At the ωB97M-V//r2SCAN+rVV10 level, the reaction O-H* + Hf(NMe2)4 → O-Hf(NMe2)3* + HNMe2 (Hf(NMe2)4 = tetrakis(dimethylamido)hafnium) at a full inhibitor layer of CF3C2H4SH (bound by CF3C2H4SH + OH* → C3H4SF3* + H2O; 3.3 per nm²) on non-crystalline HfO₂ with 6.7 surface OH groups per square nanometer (1.19 nm² cell) (remark: not checked against measurements; an unconfirmed saddle; one patch of a glass that a learned potential made) shows a TS energy relative to separated reactants of -0.66 eV, an activation barrier relative to the adsorbed state of 0.23 eV and a TS energy on the inhibited surface relative to that on the uninhibited surface, each at its best site of 1.47 eV.
At the rev-vdW-DF2//r2SCAN+rVV10 level, the reaction MoCl5 → MoCl4* + Cl* at a full inhibitor layer of octylphosphonic acid (bound by OctPO3H2 → PC8H18O3* + ½ H2; 5.9 per nm²) on bare Mo(110) surface (1.54 nm² cell) (remark: not checked against measurements; from a constrained structure, not a true saddle) shows a TS energy relative to separated reactants of 7.36 eV.
According to rev-vdW-DF2//r2SCAN+rVV10, the reaction F* + Hf(MeCp)2Me(OMe) → OMe* + Hf(MeCp)2MeF (Hf(MeCp)2Me(OMe) = methoxo(methyl)bis(methylcyclopentadienyl)hafnium) on F-terminated amorphous SiO₂ (4.1 F nm⁻²) (1.45 nm² cell) (remark: r2SCAN+rVV10 missed its lab check on barriers; a higher saddle may lie on the way; an unconfirmed saddle; one patch of a glass that a learned potential made; the slab has a lower form) has a TS energy relative to separated reactants of -0.02 eV.
At the rev-vdW-DF2//r2SCAN+rVV10 level, the reaction SiH(NMe2)3 → Si(NMe2)3* + H* (SiH(NMe2)3 = tris(dimethylamino)silane) at a full inhibitor layer of butanethiol (bound by BuSH → C4H9S* + ½ H2; 6.1 per nm²) on bare W(110) surface (1.48 nm² cell) (remark: not checked against measurements; from a constrained structure, not a true saddle; the inhibitors move aside, over an unknown barrier) shows a TS energy relative to separated reactants of 7.71 eV and an activation barrier relative to the adsorbed state of 8.12 eV.
According to r2SCAN+rVV10, the reaction [C6H6N]* + Si(NCO)4 → NCO* + [C6H6N]Si(NCO)3 at a full inhibitor layer of aniline (bound by aniline → C6H6N* + ½ H2; 5.4 per nm²) on bare Cu(111) (1.48 nm² cell) (remark: not checked against measurements; a higher saddle may lie on the way; a surface atom is drawn up, over an unknown barrier; an unconfirmed saddle) has a TS energy relative to separated reactants of 1.75 eV and an activation barrier relative to the adsorbed state of 2.20 eV.
According to r2SCAN+rVV10, the reaction [C4H9S]* + Al(iBu)3 → iBu* + [C4H9S]Al(iBu)2 (Al(iBu)3 = triisobutylaluminium) at a full inhibitor layer of butanethiol (bound by BuSH → C4H9S* + ½ H2; 5.7 per nm²), less one molecule per cell, on bare Ru(0001) surface (1.57 nm² cell) (remark: not checked against measurements; a higher saddle may lie on the way; an inhibitor lifts off the surface, over an unknown barrier; an unconfirmed saddle) has a TS energy relative to separated reactants of 1.33 eV and an activation barrier relative to the adsorbed state of 2.12 eV.
At the HSE06-D3(BJ)//r2SCAN+rVV10 level, the reaction O-H* + Hf(NMe2)4 → O-Hf(NMe2)3* + HNMe2 (Hf(NMe2)4 = tetrakis(dimethylamido)hafnium) at a full inhibitor layer of 3-hexyne (bound by hexyne + H* → C6H11*; 2.8 per nm²), less one molecule per cell, on wurtzite CoO(0001) with 5.7 bridging OH per nm² (a model of cobalt's native oxide) (1.40 nm² cell) (remark: not checked against measurements; the top may be a constrained point on the way into the layer) shows a TS energy relative to separated reactants of -0.25 eV.
According to optB88-vdW//r2SCAN+rVV10, the reaction O-H* + Ru(tmm)(CO)3 → O-Ru(CO)3(tmm·H)* (Ru(tmm)(CO)3 = tricarbonyl(trimethylenemethane)ruthenium) at a full inhibitor layer of aniline (bound by aniline + OH* → C6H6N* + H2O; 2.7 per nm²), less one molecule per cell, on a-MoO₃ with 4.1 OH/nm² (Mo native oxide model) (1.46 nm² cell) (remark: not checked against measurements; from a constrained structure, not a true saddle; one patch of a glass that a learned potential made) has a TS energy relative to separated reactants of -0.05 eV, an activation barrier relative to the adsorbed state of 1.17 eV and a TS energy on the inhibited surface relative to that on the uninhibited surface, each at its best site of -0.05 eV.
According to optB88-vdW//r2SCAN+rVV10, the reaction Mo(MeCp)(CO)2(NO) → O* + C8H7MoNO2* (Mo(MeCp)(CO)2(NO) = dicarbonyl(methylcyclopentadienyl)(nitrosyl)molybdenum) at a full inhibitor layer of aniline (bound by aniline → C6H6N* + ½ H2; 4.5 per nm²), less one molecule per cell, on clean TiN(100) (1.78 nm² cell) (remark: not checked against measurements; the top may be a constrained point on the way into the layer) has a TS energy relative to separated reactants of -0.39 eV and a TS energy on the inhibited surface relative to that on the uninhibited surface, each at its best site of 1.73 eV.
At the optB88-vdW//r2SCAN+rVV10 level, the reaction Ru(dmbd)(CO)3 → Ru(dmbd)(CO)2* + CO* (Ru(dmbd)(CO)3 = tricarbonyl(2,3-dimethylbutadiene)ruthenium) on distorted bare cubic TaN(100) surface (1.54 nm² cell) (remark: r2SCAN+rVV10 missed its lab check on barriers; a lower path may exist; a structure isn't fully relaxed; an unconfirmed saddle; its electronic state is in doubt; the ideal slab's distortion is peculiar to this cell) shows a TS energy relative to separated reactants of -2.16 eV.
At the RPBE//r2SCAN+rVV10 level, the reaction C2H3O2* + H2 → AcOH + H* at a full inhibitor layer of acetic acid (bound by AcOH → C2H3O2* + ½ H2; 7.2 per nm²) on bare Pt(111) surface (1.67 nm² cell) (remark: r2SCAN+rVV10 missed its lab check on layers' densities and losses) shows a TS energy relative to separated reactants of 0.59 eV, a highest barrier measured from an on-path minimum of 0.17 eV, a ΔE, separated reactants → adsorbed products of -0.62 eV, a ΔE_rxn (separated reactants → separated products) of -1.45 eV and a byproduct desorption energy, E_des of -0.83 eV.
At the rev-vdW-DF2//r2SCAN+rVV10 level, the reaction Ru(EtCp)2 → Ru(EtCp)* + EtCp* (Ru(EtCp)2 = bis(ethylcyclopentadienyl)ruthenium) at a full inhibitor layer of butylphosphonic acid (bound by BuPO3H2 → PC4H10O3* + ½ H2; 5.4 per nm²) on bare Co(0001) surface (1.47 nm² cell) (remark: not checked against measurements; a surface atom is drawn up, over an unknown barrier; the top may be a constrained point on the way into the layer) shows a TS energy relative to separated reactants of 4.68 eV and a TS energy on the inhibited surface relative to that on the uninhibited surface, each at its best site of 5.06 eV.